Simulation summary

We ran r2SCAN meta-GGA on β-tin Ge and found that its formation energy is 0.36 eV per atom.
When Sc2CuGa (Fm-3m) is calculated with DFT (PBEsol), the volume is 17.4 Å³ per atom.
We ran DFT (PBEsol) on ScZr2N3 (I4/mmm) and found that its resistivity at 300 K is 11.9 μΩ cm.
We ran r2SCAN, on the structure from HSE06, of the electrons alone, at long wavelengths on Mg2GeAs2 (Cm) and found that its refractive index in r2SCAN is 4.138 and its birefringence in r2SCAN is 0.630.
We ran r2SCAN meta-GGA on ZnPt(CN)4 (Cccm) and found that its formation energy is 0.11 eV per atom.
We ran r2SCAN+rVV10 on Na4BaBi2 (R3m) and found that its volume is 33.5 Å³ per atom.
When BaMo3Te3 (P63/m) is calculated with r2SCAN+rVV10, the net magnetic moment is 0.00 μB per atom.
When NbI3Cl2 (Imm2) is calculated with r2SCAN+rVV10, the calculated band gap is 1.51 eV.